First-principles data

HgZn7Te8 (Pm), +3% biaxial strain in the (010) plane by r2SCAN -> calculated band gap 0.9 eV
Mg3FeTe4 (P-4m2), +1.2% biaxial strain in the (110) plane by LDA -> magnetization M 0.0 μ_B/atom
In3AlGa2P6 (P31m), -2% biaxial strain in the (0001) plane by PBEsol (remark: doubtful) -> effective mass of electrons 0.32 mₑ
Sr2TiNbO6 (P4/mmm), -2% biaxial strain in the (001) plane by PBE -> a-axis lattice constant 3.927 Å, c 8.104 Å, volumetric mass density 5.475 g/cm³, mean nearest-neighbour distance 2.128 Å, minimum first-shell coordination distance d$_{min}$ of Sr 2.730 Å, distance from Sr to its farthest first-shell neighbor 2.915 Å